## K$_2$GdCl$_5$ (space group Pnma, no. 62), 155Gd Mössbauer effect
r²SCAN+rVV10 results
Gd isomer shift relative to the SmPd$_3$ source: 0.57 mm/s
nuclear quadrupole coupling constant of gadolinium: -3.36 mm/s
Gd-site V$_{zz}$: -7.64 ×10²¹ V/m²
EFG asymmetry parameter η at the Gd site: 0.49

## GdH3 (space group P-3c1), 155Gd Mössbauer spectrum
r2SCAN meta-GGA results
Gd isomer shift relative to the SmPd$_3$ source: 0.52 mm/s
nuclear quadrupole coupling constant of gadolinium: 3.11 mm/s
Gd-site V$_{zz}$: 7.07 ×10²¹ V/m²
EFG asymmetry parameter η at the Gd site: 0.08

## FrGdPo$_2$ (space group R-3m, no. 166), 155Gd Mössbauer effect
r²SCAN+rVV10 results
Gd isomer shift relative to the SmPd$_3$ source: 0.54 mm/s
nuclear quadrupole coupling constant of gadolinium: 0.31 mm/s
Gd-site V$_{zz}$: 0.70 ×10²¹ V/m²
EFG asymmetry parameter η at the Gd site: 0.11

## Li2GdIO6 (space group R-3), 155Gd Mössbauer spectrum
r2SCAN meta-GGA results
Gd isomer shift relative to the SmPd$_3$ source: 0.55 mm/s
nuclear quadrupole coupling constant of gadolinium: -8.26 mm/s
Gd-site V$_{zz}$: -18.8 ×10²¹ V/m²
EFG asymmetry parameter η at the Gd site: 0.00

## CsGdMo$_2$O$_8$ (space group P2/c, no. 13), 155Gd Mössbauer effect
r2SCAN meta-GGA results
Gd isomer shift relative to the SmPd$_3$ source: 0.57 mm/s
nuclear quadrupole coupling constant of gadolinium: -5.65 mm/s
Gd-site V$_{zz}$: -12.8 ×10²¹ V/m²
EFG asymmetry parameter η at the Gd site: 0.06

## Ruddlesden-Popper BaGd$_2$Mn$_2$O$_7$ (space group P4$_2$/mnm, no. 136), 155Gd Mössbauer effect
r2SCAN meta-GGA results
Gd isomer shift relative to the SmPd$_3$ source: 0.54 mm/s
nuclear quadrupole coupling constant of gadolinium: -5.34 mm/s
Gd-site V$_{zz}$: -12.1 ×10²¹ V/m²
EFG asymmetry parameter η at the Gd site: 0.87

## TlGdP$_4$O$_{12}$ (space group C2/c, no. 15), 155Gd Mössbauer effect
r2SCAN meta-GGA results
Gd isomer shift relative to the SmPd$_3$ source: 0.61 mm/s
nuclear quadrupole coupling constant of gadolinium: -1.59 mm/s
Gd-site V$_{zz}$: -3.61 ×10²¹ V/m²
EFG asymmetry parameter η at the Gd site: 0.50

## GdAg2Si2 (space group I4/mmm), 155Gd Mössbauer spectrum
r2SCAN meta-GGA results
Gd isomer shift relative to the SmPd$_3$ source: 0.67 mm/s
nuclear quadrupole coupling constant of gadolinium: 2.12 mm/s
Gd-site V$_{zz}$: 4.81 ×10²¹ V/m²
EFG asymmetry parameter η at the Gd site: 0.01

## GdNiGe (space group Pnma), 155Gd Mössbauer spectrum
r2SCAN meta-GGA results
Gd isomer shift relative to the SmPd$_3$ source: 0.40 mm/s
nuclear quadrupole coupling constant of gadolinium: 2.04 mm/s
Gd-site V$_{zz}$: 4.64 ×10²¹ V/m²
EFG asymmetry parameter η at the Gd site: 0.32

## K$_3$GdV$_2$O$_8$ (space group P2$_1$/m, no. 11), 155Gd Mössbauer effect
r2SCAN meta-GGA results
Gd isomer shift relative to the SmPd$_3$ source: 0.58 mm/s
nuclear quadrupole coupling constant of gadolinium: -7.90 mm/s
Gd-site V$_{zz}$: -17.9 ×10²¹ V/m²
EFG asymmetry parameter η at the Gd site: 0.15

## TlGdAgTe$_3$ (space group Cmcm, no. 63), 155Gd Mössbauer effect
r²SCAN+rVV10 results
Gd isomer shift relative to the SmPd$_3$ source: 0.53 mm/s
nuclear quadrupole coupling constant of gadolinium: 2.46 mm/s
Gd-site V$_{zz}$: 5.59 ×10²¹ V/m²
EFG asymmetry parameter η at the Gd site: 0.58

## BaGdO$_3$ (space group R-3c, no. 167), 155Gd Mössbauer effect
r2SCAN meta-GGA results
Gd isomer shift relative to the SmPd$_3$ source: 0.10 mm/s
nuclear quadrupole coupling constant of gadolinium: 1.84 mm/s
Gd-site V$_{zz}$: 4.17 ×10²¹ V/m²
EFG asymmetry parameter η at the Gd site: 0.00